Simulation summary

At the PBEsol level, a neutral missing Sr atom (site 2 of 2) in SnAl2Sr3O9 (P-3m1) (supercell of 45 atoms) shows a D(E) averaged from about 0.4 eV below to about 0.4 eV above EF of 0.704 states/eV per atom.
At the r²SCAN level, Bi incorporated on the As sublattice in CoCuAs (P4/nmm) (1/8 substitution) shows a D(E) averaged from about 0.4 eV below to about 0.4 eV above EF of 0.606 states/eV per atom, a spin polarization near the Fermi level of 12.73 %, a total spin moment ms of the cell of 5.133 μ_B and a maximum local spin moment of 0.706 μ_B.
At the r2SCAN+rVV10 level, a neutral missing Y atom in Ga12FeY4 (Im-3m) (supercell of 34 atoms) (remark: doubtful) shows a D(E) averaged from about 0.4 eV below to about 0.4 eV above EF of 0.347 states/eV per atom and a total spin moment ms of the cell of 4.209 μ_B.
According to r2SCAN+SOC, a neutral missing Ir atom (site 3 of 3) in Ir5Ca2B4 (Fmmm) (supercell of 44 atoms) has a D(E) averaged from about 0.4 eV below to about 0.4 eV above EF of 0.308 states/eV per atom.
At the rVV10 level, Nb incorporated on the Ta sublattice in SnTaS4 (P2_1/m) (1/4 substitution) shows a D(E) averaged from about 0.4 eV below to about 0.4 eV above EF of 0.282 states/eV per atom.
At the r²SCAN level, Co16Ir4Al3Ti (P-43m) (remark: doubtful) shows a D(E) averaged from about 0.4 eV below to about 0.4 eV above EF of 0.920 states/eV per atom, a spin polarization near the Fermi level of -57.31 %, a maximum local spin moment of 1.850 μ_B and a mixing energy relative to TiIrCo4 and AlIrCo4 in the F-43m structure of -0.701 meV atom⁻¹.
According to PBEsol, neutral B at an interstitial site in InPd2 (C2/m) (supercell of 36 atoms) has a D(E) averaged from about 0.4 eV below to about 0.4 eV above EF of 0.343 states/eV per atom.
According to r²SCAN, Mo3Si4C7 (R3m) has a D(E) averaged from about 0.4 eV below to about 0.4 eV above EF of 0.341 states/eV per atom.